Simulation summary

Compound & Space group & Case & Functional & Remark & Result \\
\hline
rutile SnO2 & - & Zn incorporated on the Sn sublattice adjacent to N incorporated on the O sublattice (Zn_Sn–N_O), charge 0, spin 1/2, about C1 symmetry, nucleus: Sn with 6 O at 2.02 to 2.27 Å, 3.12 Å from the atom with the most spin & DD-PBE0 on HSE06 geometries & the isotropic part lacks core polarization & ¹¹⁹Sn isotropic hyperfine parameter -198 MHz; ¹¹⁹Sn dipolar hyperfine coupling T (A∥ = a_iso + 2T) -16.3 MHz \\
hydroxyl-terminated α-Al2O3(0001) (15.3 μ-OH/nm²) & - & band of the C-C stretch of CH bonded to two C (mixed with the Si-C stretch of C bonded to two C and Si; bend of CH bonded to two C; the 3rd highest in wavenumber of 3 such; one mode per cell) at the reacting site after the step O-H* + SiPh(OMe)3 → O-SiPh(OMe)2* + MeOH, computational cell 1.4 nm² in area & r2SCAN+rVV10 & not checked against measurements; the product may have lower forms & integrated IR absorption intensity per cell, polarised along the surface normal 7.2 km/mol \\
IrO2 & #136 & Na diffusing by the vacancy mechanism, at an Ir lattice site with a paired Ir vacancy, rich limits bounded by the pure elements or by spontaneously forming vacancies, no competing compounds included & optB86b-vdW on r2SCAN geometries & the same calculation in r2SCAN missed its lab check; a structure wasn't relaxed in its final electronic state; a saddle isn't fully relaxed; diffusion in real samples may be far faster & Q with thermal equilibrium vacancies (Ir-rich limit) 6.89 eV; Q with thermal equilibrium vacancies (O-rich limit) 4.05 eV \\
4H-polytype SiC(000-1) with a single H on each top C atom, after it has adsorbed 1.0 O per nm² & - & reaction 1/2 O2(g) → O(surface), periodic surface cell, 0.98 nm² in area & HSE06//r2SCAN+rVV10 & r2SCAN+rVV10 missed its lab check on metals; a rebuilt layer, which a real surface needn't reach; on the hexagonally stacked one of this polytype's two terraces & integral reaction energy at this coverage, averaged from zero coverage -1.56 eV \\
the first transition state in the aqueous cleavage of the Ti-O bond of Ti(OSiH3)2(OH)-OSiH3 (a cluster model of a silicate of Ti) by HF & - & 3 further explicit waters, etchant at 1 mol/L, a path on which the metal first binds the new group; at this point: Ti-F forms and H transfer & ωB97M-V/SMD//B3LYP-D4 & - & Ti-O Wiberg bond order (bond to the leaving group) 0.93; IAO-derived charge of the titanium center 1.49 e; IAO charge on the leaving O -0.88 e; bond order (Wiberg) of the nascent Ti–F bond 0.10 \\
polar o-phase (Pca21) ZrO2 containing uncompensated O vacancies at a site concentration of 1.56% & - & in-plane lattice fixed to that of the (001)-oriented polar phase under -2% biaxial strain, own lowest-energy orientation, Zr32O63 supercell & r2SCAN+rVV10 & not checked against measurements & total energy difference with respect to the Pca2_1 ferroelectric film -21.6 meV per formula unit \\
hexagonal ZnO (P63mc) with Ti substituting for 6.25% of the Zn atoms (2.6×10²¹ cm⁻³) & - & neutral dopants repeated periodically, r2SCAN lattice constants of the undoped host, site symmetry m (C_s), SOC neglected & LAK on r2SCAN geometries & not checked against measurements; another form is close in energy, and other methods may prefer it & centroid of the minority-spin Ti d resonance in the conduction band, measured from the valence band maximum 4.27 eV; lower edge of the minority-spin Ti d resonance in the conduction band relative to the valence band maximum 3.94 eV; upper band edge of the Ti d level (minority spin) in the CB above the VB edge 4.54 eV; degree of filling of the minority-spin titanium d impurity level lying in the conduction band 0.0 %; Ti site projection of the spin-minority Ti d-derived conduction-band state 75 % \\
Ni(dmap)2 adsorbed on Al/Ni-terminated NiAl(110) precovered with 4.9 Al(CH3) per nm² & - & 1.64 nm² cell, dmap: 1-dimethylamino-2-propoxide & RPBE//rev-vdW-DF2 & the same calculation in rev-vdW-DF2 missed its lab check on clean surfaces; the layer rearranges into a higher form than its reference, and a lower one may exist; an adsorbed state may be short-lived & E_ads (negative if bound) 1.89 eV; E_ads − E_ads(clean surface), positive if weaker 2.18 eV \\
β-ZrF4(100) & - & ligand transfer F* + SOCl2 → Cl* + SOFCl, which hands Cl to a top Zr atom (originally bonded to 6 F), 1.54 nm² cell & transition-state theory on rev-vdW-DF2//r2SCAN+rVV10 & r2SCAN+rVV10 missed its lab check on barriers; a higher saddle may lie on the way; a lower path may exist & log10 of the reaction rate per free site (s⁻¹) from the gas at 1 Torr and 150 °C -3.4; log10 of the reaction rate per free site (s⁻¹) from the gas at 1 Torr and 250 °C -2.7; log10 of the reaction rate per free site (s⁻¹) from the gas at 1 Torr and 350 °C -2.2; log10 k (k in s⁻¹) at 150 °C, starting from the adsorbed state 1.1; log10 k (k in s⁻¹) at 250 °C, starting from the adsorbed state 3.3; log10 k (k in s⁻¹) at 350 °C, starting from the adsorbed state 4.9 \\
rupture of the Mo–N bond of MoO2(OH)-NHMoO2OH (a molecular model of the oxidised surface of molybdenum nitride) by the HF2⁻ anion in water & - & 3 additional explicit water molecules, 1 M etchant, pathway in which the metal first binds the incoming group & r2SCAN-D4/SMD//B3LYP-D4 & this method missed its lab check; the change with temperature is unreliable; another path, with a much lower barrier, may be taken instead; the metal has fewer neighbors than in many solids, so may react far more easily than its film; the metal may hold too few waters; ωB97M-V's barriers on metals are below measured ones; forms with a further bridge, which can be much lower, were left out & log10 of the Eyring rate constant per bond (s⁻¹) at 80 °C and 1 M etchant 9.3 \\
free-standing (111)-cut slab of CaF₂-type CeO2 (Fm-3m) containing 5 cation planes & - & -2% equibiaxial strain, adsorbate-free & r2SCAN on r2SCAN+rVV10 geometries & not checked against measurements & surface energy per unit area (mean of both faces, relative to the equally strained crystal) 0.73 J m-2; energy relative to the bulk cubic (fluorite, Fm-3m) phase without strain 256.7 meV per cation; energy of the equally strained crystal that it was cut from relative to the bulk cubic (fluorite, Fm-3m) phase without strain 32.2 meV per cation; absolute vacuum-level difference between the two surfaces 0.00 eV \\
rutile TiO2 with 1 Sc for Ti and 1 interstitial Li in 16 formula units & - & lowest arrangement found, stress-free, space group P1, the ideal rutile cell's axes a ≤ b & PBEsol on r2SCAN+rVV10 geometries & not checked against measurements; the rutile cell can't hold a distortion that may lower it & a-axis Born effective charge averaged over the Ti atoms 5.88 e; bb component of the Born effective charge tensor averaged over Ti sites 6.01 e; average Born effective charge of Ti along the c axis 7.32 e; a-axis Born effective charge averaged over the Sc atoms 4.50 e; bb component of the Born effective charge tensor averaged over Sc sites 4.50 e; average Born effective charge of Sc along the c axis 5.09 e \\